Calculated properties

At the DFT (PBEsol) level, orthorhombic tantalum vanadium oxide (TaVO5) in Pnma (-3.6% biaxial strain parallel to (001)) shows a me* of 0.72 m₀.
According to PET-OMat-S+D3(BJ) (machine-learned potential), monoclinic HfSnS2Se2 in P2/m (+1.5% biaxial strain parallel to (100)) has an energy relative to the unstrained structure of 4.268 meV atom⁻¹ and a direction-averaged in-plane stress σip (positive for tension) of 1.817 GPa.
At the DFT (PBE) level, Rh3Pb2S2 in R-3m (+2% biaxial strain in the (0001) plane) shows a calculated VBM–CBM gap of 0.0 eV.
According to DFT (PBEsol), tetragonal lutetium yttrium aluminum oxide (LuYAl2O6) in P4/mmm has an E_form of -3.2 eV atom⁻¹.
At the HSE06@PBE level, monoclinic Mo4S7Se in Pm (ε_[010] = +0.75%, uniaxial) shows a calculated lowest direct band-gap energy E_dir of 1.812 eV.
At the PET-OMat-S+D3(BJ) (machine-learned potential) level, TiSn3S3Se5 in Pm shows a V/N of 24 Å³/atom.
According to GW (G₀W₀@PBE), monoclinic GeSiN2O in P21 (+1.5% biaxial strain parallel to (100)) has a calculated lowest direct band-gap energy E_dir of 5.489 eV.
At the DFT-LDA level, cubic iron nickel telluride (FeNi2Te4) in Fd-3m shows an E_form of 0.0 eV atom⁻¹.
According to DFT (PBEsol), Sc6TiTe2 in P-62m (on the lattice of Sc6NiTe2) has a near-Fermi-level density of states (DOS, window half-width ≈ 0.2 eV) of 1.167 states/eV per atom, a spin polarization near the Fermi level of -2.97 % and a maximum local spin moment of 0.486 μ_B.
According to HSE06 hybrid DFT, tetragonal MgF2 (-3.6% biaxial strain parallel to (001)) has a calculated VBM–CBM gap of 9.6 eV. When unstrained MgF2 (P42/mnm) is measured, the band gap is 12.2 eV.
According to AM05, Ba2FeNbO6 in P4/mmm (-1.6% biaxial strain in the (110) plane) has a total magnetic moment per atom of 0.4 μB per atom.
At the MS2 level, Tl2SbBi in P-4m2 shows a calculated VBM–CBM gap of 0.0 eV.